DFT results

| Crystal | Symmetry | Case | Functional | Proportion of lattice thermal conductivity due to interband phonon tunnelling at 300 K (Boltzmann transport, machine-learned interatomic potential) [%] | Relative weight of the four-phonon channel in the scattering of phonons that carry heat, from MLIP-based Boltzmann transport at 300 K [%] | Thermal-conductivity-weighted median phonon mean free path at 300 K from the BTE with a machine-learning interatomic potential [nm] | Phonon thermal conductivity along a at 300 K from the BTE with MLIP force constants [W/(m K)] | κ_lat along the b axis at 300 K from the phonon Boltzmann equation with a machine-learned potential [W/(m K)] | c-axis lattice thermal conductivity at 300 K from the Boltzmann transport equation with a machine-learned potential [W/(m K)] |
|---|---|---|---|---|---|---|---|---|---|
| Sr6GaN5 | No. 193 | temperature: 300 | Boltzmann equation in PET-MAD, on a structure that the potential relaxed and DFT didn't | 9.86 | 9.4 | 24.3 | 3.12 | 3.12 | 3.44 |
| OsAs4 | C2221 | temperature: 300 | Boltzmann equation in PET-MAD, on a structure that the potential relaxed and DFT didn't | 0.43 | 2.8 | 85.8 | 16.19 | 13.69 | 15.18 |